H loss from cyclic C(CH)CCHCHCH* to cyclic C(CH)CCCHCH* and adsorbed H on Al-terminated Ni2Al3(10-11); RPBE//rev-vdW-DF2 (remark: not checked against measurements); reaction energy (each species adsorbed separately): 0.13 eV
the reaction AlH(CH3)2* → Al(CH3)2* + H* on Al-terminated RuAl(100) precovered with 6.5 CH3 per nm², 1.07 nm² cell; optB88-vdW//rev-vdW-DF2 (remark: this method puts whole depositions too far uphill; the layer rearranges into a higher form than its reference, and a lower one may exist; an adsorbed state may be short-lived); reaction energy (each species adsorbed separately): 0.61 eV
surface step Zr(CH3)Cl3* → ZrCl3* + CH3* on Al-terminated ZrAl3(110) with the D0₂₃ structure; r2SCAN+rVV10//rev-vdW-DF2 (remark: this method puts whole depositions too far uphill); reaction energy (each species adsorbed separately): 0.61 eV
non-crystalline Si3N4 with surface concentrations [NH2] = 4.3 nm⁻² and [NH] = 4.3 nm⁻², etch step (*N)SiF3 + HF(g) + NH3(g) → *NH + NH3(g) + SiF4(g) (HF breaking the last Si-N back bond, with NH3 as the proton's relay; once the site has reacted with 2 HF), Si site with initial Si-F bond lengths of 1.58, 1.58 and 1.58 Å and Si-N of 1.67 Å, cleavage of the 1.67 Å bond, 1.16 nm² surface cell; r2SCAN+rVV10 (remark: not checked against measurements; its edge-sharing tetrahedra may be unusually reactive; one patch of a glass that a learned potential made; one site of one small amorphous model; the surface is metastable, as it has a lower form); reaction energy (from the separated reactants to the separated products): -0.14 eV; reaction energy (from the separated reactants to the adsorbed products, before desorption): -0.93 eV; desorption energy of both gaseous products: 0.79 eV
(100) LiF surface, ligand transfer F* + AlH(CH3)2 → H* + AlF(CH3)2, which hands H to a top Li atom (originally bonded to 5 F), surface area of 1.18 nm² per cell; rev-vdW-DF2//r2SCAN+rVV10 (remark: not checked against measurements; the ligand ends on another atom); reaction energy (from the separated reactants to the separated products): 0.67 eV
clean AlAs(110) surface, reaction Te (adatom) + As (top layer) → Te (top layer) + As (adatom) (an adatom's exchange into the top layer), A = 1.36 nm² per surface cell; ωB97M-V//r2SCAN+rVV10 (remark: not checked against measurements); reaction energy: 0.21 eV; reaction energy (to the product, at the best site found): 0.11 eV
densified form of amorphous SiO2, reaction Si-O + NH3 → Si-NH2 + H-O of one molecule with one Si-O bond, one site chosen for a low-lying TS, d(Si–O) = 1.65 Å, ∠Si–O–Si = 123°, 4 O on the attacked Si, 2 Si on the leaving O; r2SCAN on r2SCAN+rVV10 geometries (remark: the same calculation in r2SCAN+rVV10 missed its lab check on reaction energies; the glass is a bond-switching model); reaction energy (from the free gas and the empty glass, negative if favourable): 0.04 eV
ZnSnO3 (amorphous), reaction Sn-O + H2 → Sn-H + H-O of one molecule with one Sn-O bond, attack at Sn with 5 O nearest neighbors, breaking a typical 2 Å bond to O, which has 2 Sn and 1 Zn neighbors and bond angles of 126° and 132° with that bond; PBE0-D3(BJ) on r2SCAN+rVV10 geometries (remark: the same calculation in r2SCAN+rVV10 missed its lab check on reaction energies; a learned potential made the glass; the search is unsure in glasses with a metal; reducing the cations instead may be far more favourable; the attacked bond doesn't fully break); reaction energy (from the free gas and the empty glass, negative if favourable): 0.90 eV
reaction SiH3Cl* → SiH2Cl* + H* on Si-terminated PtSi(011) (axes b < a < c) precovered with 15.8 Si per nm², in-plane cell area 1.58 nm²; r2SCAN+rVV10//rev-vdW-DF2 (remark: not checked against measurements; the surface itself rearranges; the layer rearranges into a lower form than its reference; an adsorbed state may be short-lived; the search may have missed a lower arrangement of the layer); reaction energy (each species adsorbed separately): -1.17 eV
hydrogen loss from adsorbed COH (COH* → CO* + H*) on the Mo/Si-terminated (110) slab of tetragonal MoSi2; rev-vdW-DF2 (remark: not checked against measurements); reaction energy (each species adsorbed separately): -0.80 eV
reaction SiH3CH3* → CH3* + SiH3* on Co/Si-terminated CoSi(100) precovered with 6.8 CH3 per nm², in-plane cell area 1.17 nm²; RPBE//rev-vdW-DF2 (remark: not checked against measurements; the layer rearranges into a higher form than its reference, and a lower one may exist); reaction energy (each species adsorbed separately): 0.74 eV
reaction CpH* → (Cp)* + H* on Si-terminated HfSi(210) (axes b < c < a); rev-vdW-DF2 (remark: not checked against measurements); reaction energy (each species adsorbed separately): -0.66 eV
reaction CH3C(O)2CHC(CH)O* + O* → CH3C(O)2CHC(C)O* + OH* on the Ir(100) surface; optB88-vdW//rev-vdW-DF2 (remark: not checked against measurements); reaction energy (each species adsorbed separately): 0.04 eV
pristine Al(111) surface, reaction ZnEt* → Zn* + Et* (further dissociation; following ZnEt2 → ZnEt* + Et*; the grafted Zn is bonded to three Al of the surface), A = 1.10 nm² per surface cell; r2SCAN+rVV10 (remark: not checked against measurements); reaction energy: 0.40 eV; reaction energy (to the product, at the best site found): -0.14 eV
the reaction H2* + O* → OH* + H* on Si-terminated Mo3Si(110) precovered with 14.8 Si per nm², 1.35 nm² cell; RPBE//rev-vdW-DF2 (remark: not checked against measurements; the surface itself rearranges; the layer has a lower arrangement that the search missed); reaction energy (each species adsorbed separately): 0.24 eV
reaction Pt(Cp)* → Pt* + (Cp)* on Pt(111); RPBE//rev-vdW-DF2 (remark: this method puts whole depositions too far uphill); reaction energy (each species adsorbed separately): 0.80 eV